HSE run on RbKSb2S4 in C2, No. 5, germanium-on-antimony substitution (site 2 of 2), 1 of 8 replaced finished: a = 8.921 Å, b-axis length = 9.804 Å, lattice constant c = 6.856 Å, avg. dopant–NN distance (4 neighbors) = 2.409 Å, per-atom volume change ΔV/V_0 = -0.176 %
optPBE-vdW run on Hf6FeGe2 in P31m, neutral N interstitial, 27-atom cell finished: density of states N(E) averaged over approximately E_F ± 0.4 eV = 0.798 states/eV per atom
HISS+SOC run on In8Ga4Sb5P7 in C2, No. 5 (remark: doubtful: it includes the strain energy of another functional's geometry) finished: alloy formation enthalpy from the P-4m2 parent compounds In2GaP3 and In2GaSb3 = 55.54 meV/atom
LDA run on niobium vanadium telluride Nb3VTe8 in R-3m, No. 166 (remark: not the ground state) finished: net magnetic moment μ = 0.1 μ_B/atom
GGA-PBEsol run on intermetallic Fe2Pd8Al(1 0 0) in C2/m, No. 12, 13.2 Å thick film finished: net magnetic moment μ = 0.7 μ_B/atom
HSE run on Hg2SeTe in P-4m2, Br substituting for Se, 1 in 8 (remark: doubtful: it includes the strain energy of another functional's geometry) finished: energy of substitution = 0.0 eV
DD-RSH-CAM run on cubic CaSiO3 perovskite in Pm-3m, Rh substituting for Si, 1 in 8 finished: calculated energy gap between occupied and unoccupied states = 3.389 eV, M_tot per cell = 1 μ_B, largest atomic spin magnetic moment = 0.748 μ_B
HSE run on MgZn3SSe3 in P3m1, (11-20) surface, 9.9 Å film finished: electron affinity χ = 3.3 eV
r²SCAN run on barium strontium chloride Ba2SrCl6 in Immm, No. 71 finished: calculated largest energy gap near the Fermi level = 5.957 eV, calculated energy gap between occupied and unoccupied states = 5.957 eV
r2SCAN+SOC run on intermetallic BaPd2Ga in Pmmn, No. 59, neutral barium self-interstitial, 32-atom cell, chemical potentials of the pure elements (remark: doubtful: it includes the strain energy of another functional's geometry) finished: formation energy = 1.8 eV
WC run on hafnium germanide Hf3Ge2 in P4/mbm, No. 127, cobalt-on-hafnium substitution (6-fold site), doped with 16.7% cobalt finished: density of states N(E) averaged over approximately E_F ± 0.4 eV = 0.636 states/eV per atom
r²SCAN run on barium gadolinium cobalt oxide BaGd2CoO5 in Immm, No. 71, manganese-on-cobalt substitution, 1 of 4 replaced finished: energy of substitution = -1.3 eV
r²SCAN run on CoPt2Ni9 in P-3m1 finished: net magnetic moment μ = 0.8 μ_B/atom
MACE-MPA-0 (machine-learned potential) run on copper indium hafnium oxide CuInHfO4 in Pmc2_1, No. 26, neutral missing oxygen atom (next to 2 Cu and 1 Hf), 28-atom cell, chemical potentials of the pure elements finished: formation energy = 3.4 eV
HSE run on intermetallic Nb2W2Mo3(1 0 0) in C2/m, No. 12, 9.9 Å thick film (remark: doubtful: it includes the strain energy of another functional's geometry) finished: γ_surf = 3.4 J/m^2
r²SCAN run on calcium lanthanum aluminum silicide CaLaAl2Si2 in P-3m1, No. 164, zirconium-on-calcium substitution, 1 of 4 replaced finished: density of states N(E) averaged over approximately E_F ± 0.4 eV = 0.345 states/eV per atom
vdW-DF-C09 run on In2GaAlN4 in P-42m, neutral Al-on-In antisite, 32-atom cell finished: calculated largest energy gap near the Fermi level = 0.967 eV, calculated energy gap between occupied and unoccupied states = 0.967 eV
PET-OMAD-S (machine-learned potential) run on A15 Nb3Ge in Pm-3n, No. 223, gold-on-germanium substitution, 1 of 8 replaced finished: energy of substitution = 0.8 eV
r2SCAN+D3(BJ)-ATM run on β-Na2ThF6, oxygen-on-fluorine substitution (3-fold site), 1 of 18 replaced finished: calculated energy gap between occupied and unoccupied states = 2.116 eV
r²SCAN run on beryllium mercury telluride BeHg2Te3 in Cmc2_1, No. 36 finished: calculated E_g = 0.8 eV
HSE run on Zr5Sb3Se in P6_3/mcm, No. 193, nitrogen-on-selenium substitution, 1 of 4 replaced finished: density of states N(E) averaged over approximately E_F ± 0.4 eV = 0.425 states/eV per atom
r²SCAN run on sodium lanthanum hafnium oxide NaLaHf2O6 in Imm2, No. 44, antimony-on-hafnium substitution, 1 of 8 replaced finished: a = 5.776 Å, b-axis length = 8.063 Å, lattice constant c = 5.730 Å, avg. dopant–NN distance (6 neighbors) = 2.117 Å, per-atom volume change ΔV/V_0 = 0.546 %
HSE06+D3 run on MgSnSi2O6 in R3, No. 146, free-standing 2D crystal, 1 monolayer finished: cleaving energy = 0.2 J/m^2
r²SCAN run on ZrW2O8, N substituting for O (1-fold site) in a sheet, 1 in 24 finished: valence band maximum below the vacuum level = 8.1 eV